LDA run on Mg3Pt4Zn in C2/m, Pb substituting for Mg (next to 8 Pt and 4 Zn), 1 in 12 (remark: doubtful: it includes the strain energy of another functional's geometry) finished: substitutional energy = 2.19 eV
PBEsol run on Cr1 Nb1 in Pm-3m, no. 221 finished: near-Fermi-level density of states (DOS, window half-width ≈ 0.2 eV) = 0.812 states/eV per atom, average Fermi velocity = 5.752 10⁵ m/s, Voigt–Reuss–Hill shear modulus = 64.37 GPa, isotropic Young's modulus in the Voigt–Reuss–Hill (VRH) scheme = 176.1 GPa, C11 = 384.0 GPa, C12 = 141.9 GPa
vdW-DF-C09 run on Ca1 In2 Ir1(010) surface in Cmcm, no. 63, 10.4 Å slab finished: WF = 2.29 eV
MACE-MPA-0 (machine-learned potential) run on Au5 Ti3(110) surface in P4/mmm, no. 123, 9.6 Å slab finished: surface energy per unit area = 1.08 J/m^2
r2SCAN run on Al2 Sc1 Si2(10-11) surface in P-3m1, no. 164, 9.3 Å slab finished: near-Fermi-level density of states (DOS, window half-width ≈ 0.2 eV) = 0.355 states/eV per atom
LDA (VWN) run on Bi4 La3 Pt3 in I-43d, no. 220, Hf_{La} center, 16.7% Hf-doped finished: near-Fermi-level density of states (DOS, window half-width ≈ 0.4 eV) = 0.722 states/eV per atom
r2SCAN run on Cr4 Ir1 Mo1 in F-43m, no. 216, neutral Mo_{Ir} center, supercell of 24 atoms finished: near-Fermi-level density of states (DOS, window half-width ≈ 0.4 eV) = 1.023 states/eV per atom
HSE06 run on Cl6 Li1 Sb1 Tl2 in C2/m, no. 12, Ti_{Sb} center, sublattice concentration 1/4 finished: a-axis length = 12.61 Å, b = 7.261 Å, length of lattice vector c = 7.331 Å, average nearest-neighbor distance at the 6-coordinate dopant site = 2.439 Å, ΔV/V (per-atom volumes) = -1.805 %
r2SCAN run on CaSb2O4 in C2/m (remark: doubtful: it relaxed to a cell whose proportions differ from the given one's by over 8%) finished: bulk modulus B_0 = 29 GPa
PBEsol run on Nb1 Sc1 Si1 in I4/mmm, no. 139 finished: lowest optical phonon frequency at Γ (imaginary shown as negative) = 143.0 1/cm
TM run on barium tellurate in P2_1/c, no. 14, H_{O} center (site 3 of 4), sublattice concentration 1/32 finished: net spin magnetic moment per cell = 1 Bohr magnetons, maximum local spin moment = 0.198 Bohr magnetons
HSE06 run on Nb4CrN5 in I4/m, (001) surface, 6.5 Å film (remark: doubtful: it includes the strain energy of another functional's geometry) finished: surface energy per unit area = 1.51 J/m^2
r²SCAN+rVV10 run on As2 Fe1 O1 in Pmc2_1, no. 26, neutral Cu_{i} center, supercell of 32 atoms finished: net spin magnetic moment per cell = 0.926 Bohr magnetons, maximum local spin moment = 3.187 Bohr magnetons
PBEsol run on Cd1 Hg1 Se4 Tl4 in P2/m, no. 10 finished: transverse acoustic velocity v_T in polycrystalline form = 0.915 km s⁻¹, Debye temperature from elastic wave velocities = 99.71 K
r2SCAN run on Y3Pt2Au3 in P31m, neutral Au interstitial, 24-atom cell, from the pure elements finished: energy of formation = -0.03 eV
r2SCAN run on Cd1 Fr1 I3 in C2/m, no. 12 finished: average volume per atom = 49.8 Å^3/atom
HSEsol run on Sb6 Y5 Zr1(010) surface in C2/m, no. 12, 19.3 Å slab finished: calculated band gap = 0.00 eV
MS-PBEl run on Ir1 Pt1 in P4/nmm, no. 129, neutral V_{Ir} center, supercell of 32 atoms finished: near-Fermi-level density of states (DOS, window half-width ≈ 0.4 eV) = 1.064 states/eV per atom
M06-SX run on cubic Hf3N4 in I-43d, Te substituting for Hf, 1 in 24 finished: calculated max. energy gap near E_F = 2.180 eV, calculated energy gap between occupied and unoccupied states = 2.180 eV [experiment: undoped Hf3N4 (cubic (c-Hf3N4), I-43d): band gap = 1.8 eV]
PET-OMat-S (machine-learned potential) run on Cu1 Pd3 Pt2 in P4/mmm, no. 123 finished: E_f = -0.07 eV/atom
HSE06+D3 run on Pt2 S2 Se4 Sn1 in C2/m, no. 12, free-standing 2D crystal, thickness of 2 layers finished: ionization energy = 6.19 eV
r2SCAN run on delta-AuSn finished: a-axis length = 4.361 Å, length of lattice vector c = 5.598 Å, ρ_calc = 11.37 g/cm³, average nearest-neighbor distance ⟨d_NN⟩ = 2.840 Å, average distance between Au and its 8 nearest neighbours = 2.860 Å [experiment: a = 4.31, c = 5.5 Å (NiAs type, composition may deviate from nominal), density = 11700 kg/m³ (δ)]
HSE06 run on Mn1 Sn2 Te4(110) surface in C2/m, no. 12, 11.7 Å slab finished: WF = 4.93 eV
EAM (force field) run on Au2 Pt1(11-20) surface in P-3m1, no. 164, 5.7 Å slab finished: surface energy per unit area = 0.75 J/m^2
SevenNet-l3i5 (machine-learned potential) run on Cs2 Ge2 Pb1 Te4 in C2/m, no. 12 finished: Voigt–Reuss–Hill shear modulus = 5.90 GPa, isotropic Young's modulus in the Voigt–Reuss–Hill (VRH) scheme = 16.01 GPa, maximum zone-centre phonon frequency ω_max of the modelled cell = 159.6 1/cm, VRH Poisson's ratio = 0.356, longitudinal wave velocity of the polycrystalline aggregate = 2.213 km s⁻¹, transverse acoustic velocity v_T in polycrystalline form = 1.045 km s⁻¹
HSE06 run on CoNi2Zn in R-3m, (11-20) surface, 5.0 Å film (remark: doubtful: the run may have ended in a false, metastable or unconverged electronic or spin state) finished: near-Fermi-level density of states (DOS, window half-width ≈ 0.2 eV) = 0.221 states/eV per atom, DOS spin polarization near E_F = -10.43 %, maximum local spin moment = 2.328 Bohr magnetons
HSE06 run on ZrAuZn2, (110) film, about 9 Å thick (remark: doubtful) finished: near-Fermi-level density of states (DOS, window half-width ≈ 0.2 eV) = 0.385 states/eV per atom
PBEsol run on Ge2 La1 Ni1 Ru1 in I-4m2, no. 119, neutral Ge_{Ni} center, supercell of 25 atoms finished: near-Fermi-level density of states (DOS, window half-width ≈ 0.4 eV) = 0.682 states/eV per atom
WC run on Ni2 Pd1 Sc3(110) surface in P4/mmm, no. 123, 9.0 Å slab finished: near-Fermi-level density of states (DOS, window half-width ≈ 0.2 eV) = 0.663 states/eV per atom
r2SCAN run on SrPd2ZnAl in I-4m2, (100) surface, 6.3 Å film finished: average nearest-neighbor distance ⟨d_NN⟩ = 2.639 Å, film thickness (nucleus to nucleus) = 4.312 Å, smallest interatomic separation = 2.451 Å
HSE06+D3(BJ) run on In4 S3 Se3 in Pm, no. 6 (remark: doubtful: it includes the strain energy of another functional's geometry) finished: E_f = -0.66 eV/atom
PBEsol run on Li2RhAl in F-43m finished: near-Fermi-level density of states (DOS, window half-width ≈ 0.4 eV) = 0.310 states/eV per atom